First-principles data

## dimerized Si(100)-(2×1) slab bearing one NH₂ per dimer along one side of the row and one H per dimer along the other, reaction Mo(CO)6 → Mo(CO)5* + CO, A = 1.18 nm², P = 10 Pa
transition-state theory on HSE06-D3(BJ)//r2SCAN+rVV10 results
remark: r2SCAN+rVV10 missed its lab check on sticking probabilities
common logarithm of the net per-site reaction rate in s⁻¹ at 150 °C, competition from other reactions ignored: -10.6
common logarithm of the net per-site reaction rate in s⁻¹ at 250 °C, competition from other reactions ignored: -8.6
common logarithm of the net per-site reaction rate in s⁻¹ at 350 °C, competition from other reactions ignored: -7.2
common logarithm of the net per-site reaction rate in s⁻¹ at 450 °C, competition from other reactions ignored: -6.2

## bare Cu(111), reaction Ru(C6H6)(chd) → C12H13Ru* + H* (by C-H scission; Ru(C6H6)(chd) = (benzene)(1,3-cyclohexadiene)ruthenium) at a full inhibitor layer of aniline (bound by aniline → C6H6N* + ½ H2; 5.4 per nm²), 1.48 nm² cell, gas at 10 Pa
transition-state theory on rev-vdW-DF2//r2SCAN+rVV10 results
remark: not checked against measurements; a surface atom is drawn up, over an unknown barrier; from a constrained structure, not a true saddle; the final products' energy is unknown; with estimated vibrations
common logarithm of the net per-site reaction rate in s⁻¹ at 150 °C, competition from other reactions ignored: -32.7
common logarithm of the net per-site reaction rate in s⁻¹ at 250 °C, competition from other reactions ignored: -26.5
common logarithm of the net per-site reaction rate in s⁻¹ at 350 °C, competition from other reactions ignored: -22.3

## W (110), bare, reaction HfCl4 → HfCl3* + Cl* at a full inhibitor layer of octylphosphonic acid (bound by OctPO3H2 → PC8H18O3* + ½ H2; 5.4 per nm²), A = 1.48 nm², P = 10 Pa
transition-state theory on r2SCAN+rVV10 results
remark: not checked against measurements; a higher saddle may lie on the way; from a constrained structure, not a true saddle; includes a rearrangement of the surface; other bonds change too; the inhibitors move aside, over an unknown barrier; with estimated vibrations
common logarithm of the net per-site reaction rate in s⁻¹ at 150 °C, competition from other reactions ignored: -22.7
common logarithm of the net per-site reaction rate in s⁻¹ at 250 °C, competition from other reactions ignored: -18.7
common logarithm of the net per-site reaction rate in s⁻¹ at 350 °C, competition from other reactions ignored: -15.9

## amorphous SiO₂ surface bearing 4.1 OH groups per nm², reaction C4H7O2* + H2O → nPrCOOH + OH* at a full inhibitor layer of butanoic acid (bound by nPrCOOH + OH* → C4H7O2* + H2O; 3.4 per nm²), A = 1.45 nm², P = 10 Pa
transition-state theory on HSE06-D3(BJ)//r2SCAN+rVV10 results
remark: r2SCAN+rVV10 missed its lab check on layers' densities and losses; a higher saddle may lie on the way; one patch of a glass that a learned potential made; the loss may only thin the layer; the slab has a lower form
common logarithm of the net per-site reaction rate in s⁻¹ at 150 °C, competition from other reactions ignored: -6.5
common logarithm of the net per-site reaction rate in s⁻¹ at 250 °C, competition from other reactions ignored: -5.2
common logarithm of the net per-site reaction rate in s⁻¹ at 350 °C, competition from other reactions ignored: -4.3
common logarithm of the net per-site reaction rate in s⁻¹ at 450 °C, competition from other reactions ignored: -3.6

## pristine TiN(100), reaction [CH3O]* + Ru(tmm)(CO)3 → [CH3O]Ru(tmm)(CO)2* + CO (Ru(tmm)(CO)3 = tricarbonyl(trimethylenemethane)ruthenium) at a full inhibitor layer of trimethoxy(phenyl)silane (bound by SiPh(OMe)3 → SiC8H11O2* + CH3O*; 1.1 per nm²), A = 1.78 nm², P = 10 Pa
transition-state theory on rev-vdW-DF2//r2SCAN+rVV10 results
remark: not checked against measurements; from a constrained structure, not a true saddle; with estimated vibrations
common logarithm of the net per-site reaction rate in s⁻¹ at 150 °C, competition from other reactions ignored: -18.3
common logarithm of the net per-site reaction rate in s⁻¹ at 250 °C, competition from other reactions ignored: -15.3
common logarithm of the net per-site reaction rate in s⁻¹ at 350 °C, competition from other reactions ignored: -13.3

## Si₀.₅Ge₀.₅(100) terminated with OH on the Si atom and H on the Ge atom of every dimer, on alternate sides of the row, reaction MoO2Cl2 → MoOCl2(H)* + O* (in which the surface's Si-Ge bond parts, with what it took from the surface in brackets, with further changes of bonds), A = 1.22 nm², P = 10 Pa
transition-state theory on HSE06-D3(BJ)//r2SCAN+rVV10 results
remark: r2SCAN+rVV10 missed its lab check on sticking probabilities; a lower, reacted state exists; one random arrangement of the alloy; other bonds change too; the product can fall back, so it assumes a further step that takes 1 s; with estimated vibrations
common logarithm of the net per-site reaction rate in s⁻¹ at 150 °C, competition from other reactions ignored: -2.4
common logarithm of the net per-site reaction rate in s⁻¹ at 250 °C, competition from other reactions ignored: -2.3
common logarithm of the net per-site reaction rate in s⁻¹ at 350 °C, competition from other reactions ignored: -2.1
common logarithm of the net per-site reaction rate in s⁻¹ at 450 °C, competition from other reactions ignored: -2.0

## amorphous HfO₂ surface bearing 6.7 OH groups per nm², reaction O-H* + Hf(OiPr)4 → O-Hf(OiPr)3* + iPrOH (Hf(OiPr)4 = tetraisopropoxohafnium) at a full inhibitor layer of bis(dimethylamino)dimethylsilane (bound by SiMe2(NMe2)2 + H* → SiC4H12N* + C2H7N; 1.7 per nm²), less one molecule per cell,, A = 1.19 nm², P = 10 Pa
transition-state theory on r2SCAN+rVV10 results
remark: not checked against measurements; crowded by its periodic images; one patch of a glass that a learned potential made; with estimated vibrations
common logarithm of the net per-site reaction rate in s⁻¹ at 150 °C, competition from other reactions ignored: 4.1
common logarithm of the net per-site reaction rate in s⁻¹ at 250 °C, competition from other reactions ignored: 4.1
common logarithm of the net per-site reaction rate in s⁻¹ at 350 °C, competition from other reactions ignored: 4.0

## Mo (110), bare, reaction [C7H5O2]* + MoCl5 → Cl* + [C7H5O2]MoCl4* at a full inhibitor layer of benzoic acid (bound by PhCOOH → C7H5O2* + ½ H2; 2.0 per nm²), A = 1.54 nm², P = 10 Pa
transition-state theory on r2SCAN+rVV10 results
remark: not checked against measurements; a higher saddle may lie on the way; no saddle was found; the product can fall back, so it assumes a further step that takes 1 s; the products lie above the transition state; with estimated vibrations
common logarithm of the net per-site reaction rate in s⁻¹ at 250 °C, competition from other reactions ignored: -4.2
common logarithm of the net per-site reaction rate in s⁻¹ at 400 °C, competition from other reactions ignored: -3.3
common logarithm of the net per-site reaction rate in s⁻¹ at 550 °C, competition from other reactions ignored: -2.9